RbCs₂AsF₆ (Fm-3m) by hybrid DFT (HSE06) => energy of formation -2.6 eV/atom